Computed values

## TaWN (space group P3m1), (11-20) surface, 6.1 Å film
TM results
density of electronic states g(E) within roughly 0.2 eV on either side of the Fermi level: 0.483 states/eV per atom

## LaYGeSe (11-20) (space group R3m, No. 160), 6.3-Å-thick slab
DFT-HSE06 results
density of electronic states g(E) within roughly 0.2 eV on either side of the Fermi level: 0.654 states/eV per atom

## BaAg2In2 (space group P4/nmm), (100) surface, 7.2 Å film
WC results
density of electronic states g(E) within roughly 0.2 eV on either side of the Fermi level: 0.667 states/eV per atom

## Sc<sub>3</sub>NiZn<sub>2</sub> (010) (space group Cmmm, No. 65), 20.6-Å-thick slab
optB88-vdW results
density of electronic states g(E) within roughly 0.2 eV on either side of the Fermi level: 0.832 states/eV per atom